r²SCAN+rVV10 gives Al1 B1 N2 (Cm) ((001) biaxial strain, ε = +0.75%) a lattice parameter along the a axis of 5.676 Å, a cell length b of 2.731 Å, a unit cell dimension c of 4.804 Å, a theoretical density of 3.021 g/cm^3, a nearest-neighbor distance averaged over all atoms of 1.588 Å and a minimum first-shell distance around N of 1.496 Å.
r2SCAN gives Br5 In2 K3 (I4/mmm) a lattice parameter along the a axis of 4.676 Å, a unit cell dimension c of 33.08 Å, a theoretical density of 3.427 g/cm^3 and a nearest-neighbor distance averaged over all atoms of 3.300 Å.
r2SCAN predicts that As1 Ba1 Na1 (P4/nmm) has a lattice parameter along the a axis of 4.775 Å, a unit cell dimension c of 7.963 Å, a theoretical density of 4.303 g/cm^3 and a nearest-neighbor distance averaged over all atoms of 3.154 Å.
r2SCAN predicts that Ni2 Te1 Y2 (P-6m2) ((0001) biaxial strain, ε = +1%) has a lattice parameter along the a axis of 4.064 Å, a unit cell dimension c of 7.849 Å, a theoretical density of 6.252 g/cm^3, a nearest-neighbor distance averaged over all atoms of 2.753 Å, a minimum first-shell distance around Te of 3.179 Å and a longest Te bond length in the first coordination shell of 3.179 Å.
PBEsol predicts that LaMn2Ge2N (Cmmm) (-2% biaxial strain in the (001) plane) has a lattice parameter along the a axis of 5.534 Å, a cell length b of 5.542 Å, a unit cell dimension c of 5.600 Å, a theoretical density of 7.891 g/cm^3, a nearest-neighbor distance averaged over all atoms of 2.274 Å and a minimum first-shell distance around La of 2.800 Å.
PBEsol gives Au1 Cd1 Cs2 I1 (P4/nmm) (2 GPa) a lattice parameter along the a axis of 4.892 Å, a unit cell dimension c of 15.21 Å, a theoretical density of 6.407 g/cm^3, a nearest-neighbor distance averaged over all atoms of 3.283 Å, a minimum first-shell distance around Au of 2.812 Å and a longest Au bond length in the first coordination shell of 2.812 Å.
HSE06+D3 predicts that SiBr4 (I-42m) (at 1 GPa) has a lattice parameter along the a axis of 5.590 Å, a unit cell dimension c of 10.35 Å, a theoretical density of 3.569 g/cm^3, a nearest-neighbor distance averaged over all atoms of 2.185 Å, a minimum first-shell distance around Br of 2.185 Å and a longest Br bond length in the first coordination shell of 2.185 Å. Experimentally, SiBr4 (phase not stated) at ambient pressure has a density of 3.292 g/cm³ (202 K).
r2SCAN predicts that PtPd2Al (Fmmm) has a lattice parameter along the a axis of 7.552 Å, a cell length b of 7.719 Å, a unit cell dimension c of 8.033 Å, a theoretical density of 12.34 g/cm^3 and a nearest-neighbor distance averaged over all atoms of 2.559 Å.
PBEsol predicts that Hf1 N4 Ti2 Zr1 (I4/mmm) has a lattice parameter along the a axis of 4.396 Å, a unit cell dimension c of 8.764 Å, a theoretical density of 8.264 g/cm^3 and a nearest-neighbor distance averaged over all atoms of 2.185 Å.
r2SCAN predicts that O6 Os2 Sr1 (P-31m) ((0001) biaxial strain, ε = +1%) has a lattice parameter along the a axis of 5.358 Å, a unit cell dimension c of 5.056 Å, a theoretical density of 7.452 g/cm^3, a nearest-neighbor distance averaged over all atoms of 2.018 Å, a minimum first-shell distance around Os of 1.951 Å and a longest Os bond length in the first coordination shell of 1.951 Å.
r2SCAN gives Al1 Bi1 Cd1 Te1 (Cm) a lattice parameter along the a axis of 7.874 Å, a cell length b of 4.546 Å, a unit cell dimension c of 7.946 Å, a theoretical density of 5.887 g/cm^3, a nearest-neighbor distance averaged over all atoms of 2.735 Å and an average bond length from Cd to its 4 closest atoms of 2.853 Å.
r2SCAN gives Au1 Nb3 (P4/mmm) a lattice parameter along the a axis of 3.378 Å, a unit cell dimension c of 6.253 Å, a theoretical density of 11.07 g/cm^3 and a nearest-neighbor distance averaged over all atoms of 2.834 Å.